{"compound": "SiCl4 adsorbate on a tetragonal MoSi2(112) slab with Si termination and a pre-existing Cl adlayer of 8.1 atoms nm⁻²", "system": "cell cross-section 1.24 nm^2", "method": "rev-vdW-DF2", "remark": "the surface itself rearranges; the layer has a lower arrangement that the search missed; may include a further rebuilding of the surface", "net Bader charge on the adsorbate [e]": 0.01, "work function change on adsorption [eV]": -0.07, "highest harmonic wavenumber of the adsorbate [cm-1]": 593}
{"compound": "rutile magnesium difluoride", "space_group": "P4_2/mnm, no. 136", "system": "Se replacing F (SeF)", "method": "G0W0 from r2SCAN + r2SCAN relaxation energies", "remark": "an unsure finite-size correction; the host's gap may be too narrow; not converged with the cell's size; not checked against measurements", "transition level above valence band (+3/+2) [eV]": 4.39}
{"compound": "the reaction N2H4* → 2 NH2* on Ir(211) precovered with 9.1 NH per nm²", "system": "1.09 nm² cell", "method": "rev-vdW-DF2", "remark": "this method missed its lab check on clean surfaces' barriers; the barrier may be too high, as the path starts above the reactants' lowest state; the saddle has no imaginary mode on a rigid slab; the layer rearranges into a higher form than its reference, and a lower one may exist; the barrier may be too low, as DFT didn't follow the whole path; any barrier to entering the layer is left out", "energy of the transition state relative to the gas-phase reactant [eV]": -0.21}
{"compound": "Si3N4(0001) (beta phase) with surface concentrations of 6.0 × 10¹⁴ F/cm² and 6.0 × 10¹⁴ NH/cm²", "system": "ligand transfer F* + AlCl3 → Cl* + AlFCl2, which hands Cl to a top Si atom (originally bonded to 3 N and 1 F), 1.50 nm^2 surface supercell", "method": "HSE06-D3(BJ)//r2SCAN+rVV10", "remark": "not checked against measurements", "adsorption energy before reaction (negative if bound) [eV]": -1.13, "reaction energy (from the separated reactants to the separated products) [eV]": 0.32, "reaction energy (from the separated reactants to the adsorbed products, before desorption) [eV]": -0.82, "desorption energy of the gaseous product [eV]": 1.14}
{"compound": "W(110)/a-SiO2/W(110) MIM structure with 1.8 added oxygen atoms per nm²", "system": "O atom (bonded to 1 Si at 1.64 Å and 2 W at 2.05 to 2.24 Å; 2.1 Å from the defect's centre; 1.3 Å outside the electrode's outer plane) at a W vacancy (in the electrode's outer plane) in a stack", "method": "r2SCAN ΔSCF", "remark": "atoms' shifts narrowly missed their lab check; one small model of the interface; the stack has a lower, rebuilt form; the shift's zero is unsure by a few tenths of an eV", "core-level O 1s binding-energy shift (relative to the mean line 3 to 5.5 Å from the metal in the amorphous SiO2 without the defect) [eV]": -1.02}
{"compound": "SiO2-covered 4H-SiC(1-100)", "system": "C atom (bonded to 4 Si at 1.84 to 1.93 Å; 2.1 Å from the defect's centre; 2.9 Å into the 4H-SiC from the interface) at interstitial H (charge -1; 1.7 Å into the 4H-SiC from the interface) in a stack", "method": "HSE06 ΔSCF", "remark": "atoms' shifts narrowly missed their lab check; one small model of the interface", "core-level C 1s binding-energy shift (relative to the mean line inside the 4H-SiC without the defect) [eV]": -0.48}
{"compound": "a-InGaZnO (In:Ga:Zn = 1:4:1)", "system": "O atom (bonded to 1 In, 1 Ga and 1 Zn at 1.83 to 2.05 Å), defect-free, melt-quenched sample 8", "method": "DFT (r2SCAN)", "remark": "such values missed their lab check; a learned potential made the glass", "quadrupole coupling C_Q of ¹⁷O [MHz]": 4.90, "field-gradient asymmetry η": 0.84}
{"compound": "intermediate for Sc-N bond breaking in aqueous H3PO4 etching of ScN (cluster model ScF2(H2O)-NHSc(OH)2(H2O))", "system": "3 further explicit waters, etchant at 1 mol/L, a path on which the metal first binds the new group; at this point: with the bond whole and a new group other than water on the metal", "method": "B3LYP-D4/C-PCM", "Sc-N distance (bond to the leaving group) [Å]": 2.195}
{"compound": "P-4m2 phase of InAlP2 with beryllium substituted for 6.25% of its indium atoms (6.8×10²⁰ dopants per cm³)", "system": "non-SOC calculation, ordered alloy host at its undoped r2SCAN lattice constants, periodic neutral impurity array", "method": "TASK on r2SCAN geometries", "remark": "the same calculation in HSE06 missed its lab check", "optical effective mass along c (undoped host with as many holes in rigid bands) [m_e]": 0.723, "optical effective mass perpendicular to c (undoped host with as many holes in rigid bands) [m_e]": 0.613}
{"compound": "clean Cu(110)", "system": "ordered monolayer of the carboxylic acid C9H18O2 (R-COOH → RCOO* + ½ H2, R = octyl), 3.72 molecules per square nanometre, with 1 in the computational cell", "method": "r2SCAN+rVV10 on rev-vdW-DF2 geometries", "remark": "this kind of calculation missed its lab check; such changes were mostly too negative; a thicker slab binds a little more weakly", "change in work function on coating [eV]": -0.27}
{"compound": "Co interstitial in a-AlN", "system": "total charge +2, EF halfway between the band edges, sample mean over cells with the metal at each cell's lowest-energy site", "method": "HSE06 on r2SCAN geometries", "remark": "not checked against measurements; a learned potential made the glass", "solution energy (against a free Co atom) [eV]": -1.84}
{"compound": "hydroxylated monoclinic HfO2(001), with 7.6 bridging OH per nm²", "system": "band of the bend of OH bonded to two Hf (the highest in wavenumber of 3 such; 3 modes per cell) at the reacting site before the step O-H* + MoO2Cl2 → O-MoO2Cl* + HCl, 1.1 nm² cell", "method": "DFT-PBEsol", "remark": "such values missed their lab check in r2SCAN+rVV10", "harmonic wavenumber (intensity-weighted mean) [cm-1]": 1126}
{"compound": "Mg interstitial in a-MoN", "system": "largest-void insertion with ionic relaxation, mean of the per-site values", "method": "DFT (r2SCAN)", "remark": "a learned potential made the glass", "Bader charge of Mg (at the easiest hop's saddle) [e]": 1.69, "Bader volume of Mg (at the easiest hop's saddle) [Å³]": 4.7, "magnetic moment of Mg (at the easiest hop's saddle) [μB]": 0, "distance from Mg to its nearest atom (at the easiest hop's saddle) [Å]": 1.97}
{"compound": "elemental silicon", "system": "substitutional W dopant (WSi), charge -1, spin 1/2, about D2d symmetry, nucleus: Si with 4 Si at 2.35 to 2.36 Å, 3.88 Å from the atom with the most spin, mean of 8 alike", "method": "PBEsol on HSE06 geometries", "remark": "the isotropic part lacks core polarization", "isotropic ²⁹Si hyperfine coupling a [MHz]": -7.39, "axial ²⁹Si hyperfine coupling b (A∥ = a + 2b) [MHz]": -0.85}
{"compound": "B substituting for Si near the interface between Si3N4 and Si(001)", "system": "z = 0.7 Å into Si, with z = 0 at interface 1", "method": "TASK", "remark": "one site in one model; includes a wider rearrangement of the stack; the same calculation in HSE06 missed its lab check", "transition level above valence band of Si (+1/0) [eV]": 0.13, "transition level above valence band of Si (0/-1) [eV]": 0.15}
{"compound": "initially bare Al(110), then modified (added Cl: 4.4 per nm²)", "system": "recoil ejection of AlCl from the surface, kick along the outward normal to the group fragment of 1 Al and 1 Cl as a whole with ligands that it shared with its neighbours, which has 7 Al-Al, 1 Al-Cl and 1 Cl-Al bonds to the surface and whose Al lies 2.12 Å below the highest atom, 0.90 nm² cell at 0 K, one trajectory after a recoil of 3.208 eV", "method": "r2SCAN molecular dynamics", "kinetic energy of the fragment of 1 Al and 1 Cl along the normal (at 186.82 fs) [eV]": 0.38, "kinetic energy of the fragment of 1 Al and 1 Cl along the normal (at 241.36 fs) [eV]": 0.21}
{"compound": "O_i in amorphous InGaZnO4 with a low mass density of 5.24 g/cm³", "system": "at a site where it rests at charge 0 as a peroxide ion, with O bonded to Ga at 1.99 Å, In at 2.21 Å, and O bonded to Zn at 2.07 Å, In at 2.25 Å, Zn at 2.29 Å", "method": "hybrid DFT (HSE06)", "remark": "a learned potential made the glass; not checked against measurements, and a related check on crystals missed; a single hole may be bound too weakly; one site in one model; includes a lasting rearrangement of the glass; a lower form of another sort isn't counted", "transition level above valence band (-1/-2) [eV]": 0.50}
{"compound": "boron nitride", "space_group": "F-43m, no. 216", "system": "C–O defect pair (CB–ON), charge -1, spin 1/2, about Cs symmetry, nucleus: B with 4 N at 1.52 to 1.59 Å, 2.11 Å from the atom with the most spin, mean of 2 alike", "method": "hybrid DFT (HSE06)", "quadrupole coupling eQVzz/h of ¹¹B [MHz]": 0.33, "field-gradient asymmetry η": 0.88, "net spin on the atom (in its Voronoi cell) [electrons]": 0.014, "net s spin on the atom (in its PAW sphere) [electrons]": 0.002, "net p spin on the atom (in its PAW sphere) [electrons]": 0.001}
{"compound": "subsurface O interstitial in Ti(0001)", "system": "1.9 O atoms/nm², lowest-energy site within 2.15 Å below the surface", "method": "rev-vdW-DF2", "remark": "magnetic, but relaxed without spin", "height of O above the clean surface's top atoms [Å]": -1.02, "distance from O to the nearest Ti [Å]": 2.04, "Bader charge of O [e]": -1.46}
{"compound": "a-HfO2 on a-Al2O3", "system": "O atom (bonded to 3 Al at 1.75 to 1.93 Å; 1.2 Å from the defect's centre; 3.1 Å into the amorphous Al2O3 from the interface) at an O vacancy (charge +2; 3.1 Å into the amorphous Al2O3 from the interface) in a stack", "method": "r2SCAN ΔSCF on HSE06 geometries", "remark": "atoms' shifts narrowly missed their lab check; one small model of the interface; atoms move off their sites; the defect has rebonded away from its first site", "core-level O 1s binding-energy shift (relative to the mean line inside the amorphous Al2O3 without the defect) [eV]": 1.11}
{"compound": "one monolayer of Sn2SeTe in the SnS structure type, oriented with Sn,Se above and Sn,Te below", "system": "coherent reversal path at constant lattice", "method": "DFT (LDA)", "remark": "not checked against measurements", "switching barrier [meV per 4-atom cell]": 5.67}
{"compound": "5-coordinated surface site of ScF3 (100)", "system": "ligand transfer F* + Al(CH3)3 → CH3* + AlF(CH3)2, which hands CH3 to a top Sc atom (originally bonded to 5 F; already with 1 CH3 in place of as many F), 1.62 nm^2 surface supercell", "method": "r2SCAN+rVV10", "remark": "the saddle may be that of another motion", "zero-point correction to the activation barrier (from the adsorbed state) [eV]": -0.08, "zero-point correction to the transition-state energy (relative to the separated reactants) [eV]": -0.03}
{"compound": "aqueous conversion of [Cr(C6H5O2)(H2O)4]²⁺ (octahedral, quartet, ligand bound by 1 phenolic O and 1 phenolic OH, protonated at coordinated phenolic O) to [Cr(C6H5O2)(H2O)5]²⁺ (octahedral, quartet, ligand bound by 1 phenolic O, protonated at phenolic O)", "system": "balanced by liquid water; ligand, in any protonation state: catecholate", "method": "r2SCAN-D4/SMD//B3LYP-D4 with no outer waters", "remark": "not checked against measurements", "standard Gibbs energy change at 25 °C [kJ/mol]": -5.7}
{"compound": "clean InN(11-20)", "system": "reaction GeH4(g) → GeH3* + H* (dissociative adsorption; GeH3 goes to the N atom and H to the In atom) at two bonded surface atoms (bare In and bare N), 1.40 nm² cell", "method": "r2SCAN+rVV10", "zero-point correction to the activation barrier (from the adsorbed state) [eV]": -0.06, "zero-point correction to the transition-state energy (relative to the separated reactants) [eV]": -0.03, "zero-point correction to the adsorption energy before reaction [eV]": 0.03, "zero-point correction to the reaction energy (from the separated reactants to the product) [eV]": 0.00}